When NaMn<sub>6</sub>(P<sub>3</sub>O<sub>10</sub>)(P<sub>2</sub>O<sub>7</sub>)<sub>2</sub> (space group P2<sub>1</sub>/m, #11) is calculated with r²SCAN+U shifted to the HSE06 gap, the direct absorption onset at α = 1 μm⁻¹ is 6.18 eV, the calculated absorption onset energy minus bandgap is 1.17 eV, the direct absorption onset at α = 10 μm⁻¹ is 7.61 eV, the direct-transition absorption coefficient α(589 nm) is 0.00 per μm and the ideal solar cell efficiency for a 0.5 μm thick absorber with direct absorption only is 0.0 %.

We ran r²SCAN shifted to the HSE06 gap on H3 Li2 Rb1 (space group #139) and found that its direct absorption onset at α = 1 μm⁻¹ is 5.14 eV, its calculated absorption onset energy minus bandgap is 1.38 eV, its direct absorption onset at α = 10 μm⁻¹ is 5.22 eV, its direct-transition absorption coefficient α(589 nm) is 0.00 per μm and its ideal solar cell efficiency for a 0.5 μm thick absorber with direct absorption only is 0.0 %.

We ran r²SCAN+rVV10 shifted to the HSE06 gap on Pu<sub>2</sub>SnCl<sub>8</sub> (space group C2/m, #12) and found that its direct absorption onset at α = 1 μm⁻¹ is 3.26 eV, its calculated absorption onset energy minus bandgap is 0.04 eV, its direct absorption onset at α = 10 μm⁻¹ is 4.17 eV, its direct-transition absorption coefficient α(589 nm) is 0.00 per μm and its ideal solar cell efficiency for a 0.5 μm thick absorber with direct absorption only is 0.7 %.

We ran r²SCAN shifted to the HSE06 gap on La<sub>2</sub>MgTcO<sub>6</sub> (space group C2/m, #12) and found that its direct absorption onset at α = 1 μm⁻¹ is 3.46 eV, its calculated absorption onset energy minus bandgap is 0.26 eV, its direct absorption onset at α = 10 μm⁻¹ is 3.67 eV, its direct-transition absorption coefficient α(589 nm) is 0.00 per μm and its ideal solar cell efficiency for a 0.5 μm thick absorber with direct absorption only is 1.4 %.

When Cr2O3 (space group Pbcn) is calculated with r²SCAN+U shifted to the HSE06 gap, the direct absorption onset at α = 1 μm⁻¹ is 4.54 eV, the calculated absorption onset energy minus bandgap is 0.04 eV, the direct absorption onset at α = 10 μm⁻¹ is 4.71 eV, the direct-transition absorption coefficient α(589 nm) is 0.00 per μm and the ideal solar cell efficiency for a 0.5 μm thick absorber with direct absorption only is 0.0 %.

We ran r²SCAN shifted to the HSE06 gap on Zr3O3N2 (space group Cm) and found that its direct absorption onset at α = 1 μm⁻¹ is 4.27 eV, its calculated absorption onset energy minus bandgap is 0.25 eV, its direct absorption onset at α = 10 μm⁻¹ is 4.49 eV, its direct-transition absorption coefficient α(589 nm) is 0.00 per μm and its ideal solar cell efficiency for a 0.5 μm thick absorber with direct absorption only is 0.0 %.

When B4 Cu1 O10 Tm2 (space group #14) is calculated with r²SCAN shifted to the HSE06 gap (remark: 4f levels left out), the direct absorption onset at α = 1 μm⁻¹ is 3.97 eV, the calculated absorption onset energy minus bandgap is 0.11 eV, the direct absorption onset at α = 10 μm⁻¹ is 5.04 eV, the direct-transition absorption coefficient α(589 nm) is 0.00 per μm and the ideal solar cell efficiency for a 0.5 μm thick absorber with direct absorption only is 0.0 %.

When Ag<sub>2</sub>CoPdF<sub>6</sub> (space group P-1, #2) is calculated with r²SCAN+U shifted to the HSE06 gap, the direct absorption onset at α = 1 μm⁻¹ is 2.97 eV, the calculated absorption onset energy minus bandgap is 0.10 eV, the direct absorption onset at α = 10 μm⁻¹ is 3.17 eV, the direct-transition absorption coefficient α(589 nm) is 0.00 per μm and the ideal solar cell efficiency for a 0.5 μm thick absorber with direct absorption only is 4.9 %.

When dipotassium tetrabromozincate (K<sub>2</sub>ZnBr<sub>4</sub>) (space group P2<sub>1</sub>, #4) is calculated with r²SCAN+rVV10 shifted to the HSE06 gap, the direct absorption onset at α = 1 μm⁻¹ is 5.10 eV, the calculated absorption onset energy minus bandgap is 0.07 eV, the direct absorption onset at α = 10 μm⁻¹ is 5.79 eV, the direct-transition absorption coefficient α(589 nm) is 0.00 per μm and the ideal solar cell efficiency for a 0.5 μm thick absorber with direct absorption only is 0.0 %.

We ran r²SCAN shifted to the HSE06 gap on K<sub>5</sub>InO<sub>4</sub> (space group Pmmn, #59) and found that its direct absorption onset at α = 1 μm⁻¹ is 3.46 eV, its calculated absorption onset energy minus bandgap is 0.22 eV, its direct absorption onset at α = 10 μm⁻¹ is 3.94 eV, its direct-transition absorption coefficient α(589 nm) is 0.00 per μm and its ideal solar cell efficiency for a 0.5 μm thick absorber with direct absorption only is 1.4 %.

We ran r²SCAN shifted to the HSE06 gap on SrAg<sub>2</sub>ZnF<sub>8</sub> (space group P-1, #2) and found that its direct absorption onset at α = 1 μm⁻¹ is 2.91 eV, its calculated absorption onset energy minus bandgap is 0.01 eV, its direct absorption onset at α = 10 μm⁻¹ is 3.08 eV, its direct-transition absorption coefficient α(589 nm) is 0.00 per μm and its ideal solar cell efficiency for a 0.5 μm thick absorber with direct absorption only is 5.7 %.

When Tl<sub>3</sub>ZnBr<sub>5</sub> (space group I4/mcm, #140) is calculated with r²SCAN shifted to the HSE06 gap+SOC, the direct absorption onset at α = 1 μm⁻¹ is 3.46 eV, the calculated absorption onset energy minus bandgap is 0.11 eV, the direct absorption onset at α = 10 μm⁻¹ is 3.76 eV, the direct-transition absorption coefficient α(589 nm) is 0.00 per μm and the ideal solar cell efficiency for a 0.5 μm thick absorber with direct absorption only is 1.5 %.

We ran r²SCAN+U shifted to the HSE06 gap on BeNiGe2O6 (space group C2/c) and found that its direct absorption onset at α = 1 μm⁻¹ is 5.25 eV, its calculated absorption onset energy minus bandgap is 0.42 eV, its direct absorption onset at α = 10 μm⁻¹ is 5.84 eV, its direct-transition absorption coefficient α(589 nm) is 0.00 per μm and its ideal solar cell efficiency for a 0.5 μm thick absorber with direct absorption only is 0.0 %.

We ran r²SCAN+U shifted to the HSE06 gap on AgBiCo<sub>2</sub>F<sub>8</sub> (space group Cmmm, #65) and found that its direct absorption onset at α = 1 μm⁻¹ is 4.20 eV, its calculated absorption onset energy minus bandgap is 0.27 eV, its direct absorption onset at α = 10 μm⁻¹ is 5.71 eV, its direct-transition absorption coefficient α(589 nm) is 0.00 per μm and its ideal solar cell efficiency for a 0.5 μm thick absorber with direct absorption only is 0.0 %.

We ran r²SCAN shifted to the HSE06 gap+SOC on Bi<sub>3</sub>Mg<sub>2</sub>Sb<sub>3</sub>O<sub>14</sub> (space group R-3m, #166) and found that its direct absorption onset at α = 1 μm⁻¹ is 3.92 eV, its calculated absorption onset energy minus bandgap is 0.37 eV, its direct absorption onset at α = 10 μm⁻¹ is 4.24 eV, its direct-transition absorption coefficient α(589 nm) is 0.00 per μm and its ideal solar cell efficiency for a 0.5 μm thick absorber with direct absorption only is 0.2 %.

We ran r²SCAN shifted to the HSE06 gap on SrHf(AsO<sub>4</sub>)<sub>2</sub> (space group C2/m, #12) and found that its direct absorption onset at α = 1 μm⁻¹ is 6.28 eV, its calculated absorption onset energy minus bandgap is 0.41 eV, its direct absorption onset at α = 10 μm⁻¹ is 7.06 eV, its direct-transition absorption coefficient α(589 nm) is 0.00 per μm and its ideal solar cell efficiency for a 0.5 μm thick absorber with direct absorption only is 0.0 %.

When C14H9Cl2N (space group P-1) is calculated with r²SCAN+rVV10 shifted to the HSE06 gap, the direct absorption onset at α = 1 μm⁻¹ is 3.44 eV, the calculated absorption onset energy minus bandgap is 0.11 eV, the direct absorption onset at α = 10 μm⁻¹ is 3.67 eV, the direct-transition absorption coefficient α(589 nm) is 0.00 per μm and the ideal solar cell efficiency for a 0.5 μm thick absorber with direct absorption only is 1.4 %.

When AgC6F5 (space group Cmcm) is calculated with r²SCAN+rVV10 shifted to the HSE06 gap, the direct absorption onset at α = 1 μm⁻¹ is 4.53 eV, the calculated absorption onset energy minus bandgap is 0.53 eV, the direct absorption onset at α = 10 μm⁻¹ is 4.61 eV, the direct-transition absorption coefficient α(589 nm) is 0.00 per μm and the ideal solar cell efficiency for a 0.5 μm thick absorber with direct absorption only is 0.0 %.

When Na<sub>2</sub>Bi(CO<sub>3</sub>)(PO<sub>4</sub>) (space group P2<sub>1</sub>/m, #11) is calculated with r²SCAN shifted to the HSE06 gap+SOC, the direct absorption onset at α = 1 μm⁻¹ is 4.44 eV, the calculated absorption onset energy minus bandgap is 0.06 eV, the direct absorption onset at α = 10 μm⁻¹ is 4.55 eV, the direct-transition absorption coefficient α(589 nm) is 0.00 per μm and the ideal solar cell efficiency for a 0.5 μm thick absorber with direct absorption only is 0.0 %.

When Cs<sub>2</sub>RbF<sub>3</sub> (space group I4/mmm, #139) is calculated with r²SCAN shifted to the HSE06 gap, the direct absorption onset at α = 1 μm⁻¹ is 7.61 eV, the calculated absorption onset energy minus bandgap is 0.40 eV, the direct absorption onset at α = 10 μm⁻¹ is 8.39 eV, the direct-transition absorption coefficient α(589 nm) is 0.00 per μm and the ideal solar cell efficiency for a 0.5 μm thick absorber with direct absorption only is 0.0 %.

When CuFe(NO)(CN)5 (space group I4mm) is calculated with r²SCAN shifted to the HSE06 gap, the direct absorption onset at α = 1 μm⁻¹ is 4.26 eV, the calculated absorption onset energy minus bandgap is 0.33 eV, the direct absorption onset at α = 10 μm⁻¹ is 5.05 eV, the direct-transition absorption coefficient α(589 nm) is 0.00 per μm and the ideal solar cell efficiency for a 0.5 μm thick absorber with direct absorption only is 0.0 %.

When C<sub>11</sub>H<sub>10</sub>N<sub>2</sub>O<sub>4</sub> (space group P-1, #2) is calculated with r²SCAN+rVV10 shifted to the HSE06 gap, the direct absorption onset at α = 1 μm⁻¹ is 3.94 eV, the calculated absorption onset energy minus bandgap is 0.03 eV, the direct absorption onset at α = 10 μm⁻¹ is 3.95 eV, the direct-transition absorption coefficient α(589 nm) is 0.00 per μm and the ideal solar cell efficiency for a 0.5 μm thick absorber with direct absorption only is 0.1 %.

When Rb<sub>2</sub>KCdH<sub>5</sub> (space group I4/mcm, #140) is calculated with r²SCAN shifted to the HSE06 gap, the direct absorption onset at α = 1 μm⁻¹ is 4.33 eV, the calculated absorption onset energy minus bandgap is 0.15 eV, the direct absorption onset at α = 10 μm⁻¹ is 5.11 eV, the direct-transition absorption coefficient α(589 nm) is 0.00 per μm and the ideal solar cell efficiency for a 0.5 μm thick absorber with direct absorption only is 0.0 %.

We ran r²SCAN shifted to the HSE06 gap on GaZrSbO<sub>6</sub> (space group P4<sub>2</sub>nm, #102) and found that its direct absorption onset at α = 1 μm⁻¹ is 5.11 eV, its calculated absorption onset energy minus bandgap is 0.69 eV, its direct absorption onset at α = 10 μm⁻¹ is 5.70 eV, its direct-transition absorption coefficient α(589 nm) is 0.00 per μm and its ideal solar cell efficiency for a 0.5 μm thick absorber with direct absorption only is 0.0 %.

When C<sub>7</sub>H<sub>4</sub>Ag<sub>3</sub>O<sub>5</sub>P (space group P2<sub>1</sub>/c, #14) is calculated with r²SCAN+rVV10 shifted to the HSE06 gap, the direct absorption onset at α = 1 μm⁻¹ is 3.66 eV, the calculated absorption onset energy minus bandgap is 0.53 eV, the direct absorption onset at α = 10 μm⁻¹ is 4.08 eV, the direct-transition absorption coefficient α(589 nm) is 0.00 per μm and the ideal solar cell efficiency for a 0.5 μm thick absorber with direct absorption only is 1.3 %.

When C26H24Cl6Ga2P2 (space group P-1) is calculated with r²SCAN+rVV10 shifted to the HSE06 gap, the direct absorption onset at α = 1 μm⁻¹ is 4.88 eV, the calculated absorption onset energy minus bandgap is 0.03 eV, the direct absorption onset at α = 10 μm⁻¹ is 4.90 eV, the direct-transition absorption coefficient α(589 nm) is 0.00 per μm and the ideal solar cell efficiency for a 0.5 μm thick absorber with direct absorption only is 0.0 %.

When Ca<sub>2</sub>CoF<sub>7</sub> (space group Pnma, #62) is calculated with r²SCAN+U shifted to the HSE06 gap, the direct absorption onset at α = 1 μm⁻¹ is 4.40 eV, the calculated absorption onset energy minus bandgap is 0.02 eV, the direct absorption onset at α = 10 μm⁻¹ is 5.20 eV, the direct-transition absorption coefficient α(589 nm) is 0.00 per μm and the ideal solar cell efficiency for a 0.5 μm thick absorber with direct absorption only is 0.0 %.

We ran r²SCAN+rVV10 shifted to the HSE06 gap on Ca5SnBr12 (space group C2/m) and found that its direct absorption onset at α = 1 μm⁻¹ is 4.16 eV, its calculated absorption onset energy minus bandgap is 0.01 eV, its direct absorption onset at α = 10 μm⁻¹ is 4.55 eV, its direct-transition absorption coefficient α(589 nm) is 0.00 per μm and its ideal solar cell efficiency for a 0.5 μm thick absorber with direct absorption only is 0.0 %.

We ran r²SCAN+rVV10 shifted to the HSE06 gap on C12H8O4 (space group P-1) and found that its direct absorption onset at α = 1 μm⁻¹ is 3.23 eV, its calculated absorption onset energy minus bandgap is 0.10 eV, its direct absorption onset at α = 10 μm⁻¹ is 3.50 eV, its direct-transition absorption coefficient α(589 nm) is 0.00 per μm and its ideal solar cell efficiency for a 0.5 μm thick absorber with direct absorption only is 2.6 %.

We ran r²SCAN shifted to the HSE06 gap on Pr<sub>3</sub>GdAl<sub>4</sub>O<sub>12</sub> (space group R32, #155) (remark: 4f levels left out) and found that its direct absorption onset at α = 1 μm⁻¹ is 5.81 eV, its calculated absorption onset energy minus bandgap is 0.12 eV, its direct absorption onset at α = 10 μm⁻¹ is 7.09 eV, its direct-transition absorption coefficient α(589 nm) is 0.00 per μm and its ideal solar cell efficiency for a 0.5 μm thick absorber with direct absorption only is 0.0 %.

When CsNaAgCl<sub>3</sub> (space group P2<sub>1</sub>/m, #11) is calculated with r²SCAN+rVV10 shifted to the HSE06 gap, the direct absorption onset at α = 1 μm⁻¹ is 4.24 eV, the calculated absorption onset energy minus bandgap is 0.08 eV, the direct absorption onset at α = 10 μm⁻¹ is 6.36 eV, the direct-transition absorption coefficient α(589 nm) is 0.00 per μm and the ideal solar cell efficiency for a 0.5 μm thick absorber with direct absorption only is 0.0 %.

We ran r²SCAN shifted to the HSE06 gap on double perovskite Sr<sub>2</sub>HoNbO<sub>6</sub> (remark: 4f levels left out) and found that its direct absorption onset at α = 1 μm⁻¹ is 5.06 eV, its calculated absorption onset energy minus bandgap is 0.18 eV, its direct absorption onset at α = 10 μm⁻¹ is 5.22 eV, its direct-transition absorption coefficient α(589 nm) is 0.00 per μm and its ideal solar cell efficiency for a 0.5 μm thick absorber with direct absorption only is 0.0 %.